{"compound": "SrPbTi2O6", "space_group": "Pmm2", "method": "DFT (r2SCAN)", "remark": "doubtful: two programs disagree under PBEsol", "reciprocal of the direction-averaged inverse hole effective mass [m_e]": 1.051}
{"compound": "ordered Y₃Sc₀.₅In₀.₅N₄", "space_group": "C2/m", "system": "uniaxial strain ε = +2.25% along [001]", "method": "DFT-PBE", "reciprocal of the direction-averaged inverse hole effective mass [m_e]": 0.492, "strain energy [meV per atom]": 5.500, "uniaxial normal stress (compression negative) [GPa]": 5.574}
{"compound": "Zr₂LaCsO₆", "space_group": "Amm2", "system": "uniaxial strain ε = -2% along [010]", "method": "DFT (r2SCAN)", "reciprocal of the direction-averaged inverse hole effective mass [m_e]": 1.390, "strain energy [meV per atom]": 4.246, "uniaxial normal stress (compression negative) [GPa]": -4.654}
{"compound": "PbGePAs", "space_group": "R3m", "method": "PBE+D3(BJ)", "remark": "doubtful", "reciprocal of the direction-averaged inverse hole effective mass [m_e]": 0.402}